{"formula": "KTaN2", "sg": "I-42d", "case": "(110) surface, 6.1 Å film", "xc": "PET-MAD-S 1.6 (machine-learned potential)", "surface energy [J/m²]": 1.79}
{"formula": "Al₂As₂Ga₃Sb₃", "sg": "I4̄m2", "case": "(100) facet, slab thickness = 6.3 Å", "xc": "PBEsol+D3(BJ)", "remark": "doubtful: it includes the strain energy of another functional's geometry", "surface energy [J/m²]": 0.93}
{"formula": "CoNi₂Si₃V₃", "sg": "P3m1", "case": "(112̄0) facet, slab thickness = 5.6 Å", "xc": "MACE-MPA-0 (machine-learned potential)", "surface energy [J/m²]": 1.38}
{"formula": "AlNb₃Ru₄", "sg": "P4/mmm", "case": "(110) facet, slab thickness = 10.8 Å", "xc": "PET-MAD-S 1.6 (machine-learned potential)", "surface energy [J/m²]": 2.25}
{"formula": "In2Al3Sb5", "sg": "I-4m2", "case": "(100) surface, 6.7 Å film", "xc": "AM05", "remark": "doubtful: it includes the strain energy of another functional's geometry", "surface energy [J/m²]": 0.55}
{"formula": "AlMn₂Mo", "sg": "Fm3̄m", "case": "(110) facet, slab thickness = 4.1 Å", "xc": "DFT (r2SCAN)", "remark": "doubtful", "surface energy [J/m²]": 1.94}
{"formula": "InOSc", "sg": "R3̄m", "case": "(101̄1) facet, slab thickness = 11.8 Å", "xc": "DFT (PBEsol)", "surface energy [J/m²]": 0.85}
{"formula": "IrKS₂", "sg": "P3̄m1", "case": "(112̄0) facet, slab thickness = 11.0 Å", "xc": "r²SCAN+SOC", "remark": "doubtful: it includes the strain energy of another functional's geometry", "surface energy [J/m²]": 0.91}
{"formula": "AuGaZn₂", "sg": "P4/mmm", "case": "(110) facet, slab thickness = 9.8 Å", "xc": "HSE12", "remark": "doubtful: it includes the strain energy of another functional's geometry", "surface energy [J/m²]": 0.42}
{"formula": "Ru₇Ta₆", "sg": "R3̄m", "case": "(101̄1) facet, slab thickness = 8.7 Å", "xc": "DFT (r2SCAN)", "surface energy [J/m²]": 2.68}
{"formula": "Co₂CsP₂", "sg": "I4/mmm", "case": "(100) facet, slab thickness = 5.5 Å", "xc": "DFT (LDA)", "remark": "doubtful: it includes the strain energy of another functional's geometry", "surface energy [J/m²]": 1.37}
{"formula": "Ag2CuAl4", "sg": "Imm2", "case": "(010) surface, 7.7 Å film", "xc": "hybrid DFT (HSE06)", "remark": "doubtful: it includes the strain energy of another functional's geometry", "surface energy [J/m²]": 1.00}